r2SCAN meta-GGA predicts that a Zn atom (bonded to 4 O at 1.95 to 2.07 Å) in amorphous In-Zn mixed oxide with a molar In-to-Zn ratio of 1:5 (melt-quench model no. 5, without defects) (remark: such values missed their lab check; a learned potential made the glass) has a ⁶⁷Zn quadrupole coupling constant (C_Q) of 25.6 MHz and an electric field gradient asymmetry parameter of 0.53.

HSE06 on r2SCAN geometries gives a Zn atom (bonded to 5 O; to 4 O without the defect; 3.22 Å from the defect) at an O vacancy (charge 0; the missing O was bonded to 2 Ga and 1 Zn; nearest metals Zn at 1.5 Å, Ga at 1.9 Å, Ga at 2.4 Å, Ga at 2.9 Å and Zn at 3.2 Å) in amorphous Ga-Zn mixed oxide with a molar Ga-to-Zn ratio of 1:2 (remark: such values missed their lab check; a learned potential made the glass; includes a lasting rearrangement of the glass) a ⁶⁷Zn quadrupole coupling constant (C_Q) of -8.9 MHz.